Calculated properties

compound; symmetry; system; method; remark; result
3C-SiC; F-43m; Co on Si's site, 3C polytype, charge -2, spin 3/2, about Td symmetry, nucleus: Co with 4 C at 2.02 Å, part of the defect and with the most spin; r2SCAN on HSE06 geometries; -; Voronoi atomic spin population ρ 2.150 electrons
polar orthorhombic hafnia; Pca2₁; defect pair of Zr incorporated on the Hf sublattice and F incorporated on the O sublattice, charge 0, spin 1/2, on the O site with 3 Hf at a mean 2.10 Å, about C1 symmetry, nucleus: Hf with 7 O at 2.04 to 2.26 Å, 3.48 Å from the atom with the most spin; HSE; the electron may be partly the host's own; "Voronoi atomic spin population ρ 0.007 electrons; atomic d spin population ρ_d (PAW sphere) 0.006 electrons"
diamond cubic silicon; -; defect pair of a S substitutional and a Pt substitutional, charge +1, spin 1/2, about C1 symmetry, nucleus: Si with 4 Si at 2.35 to 2.37 Å, 5.97 Å from the atom with the most spin; HSE; -; "Voronoi atomic spin population ρ 0.025 electrons; spin-up minus spin-down s occupation in the atom's PAW sphere 0.002 electrons; PAW-sphere p spin population of the atom 0.009 electrons; atomic d spin population ρ_d (PAW sphere) 0.001 electrons"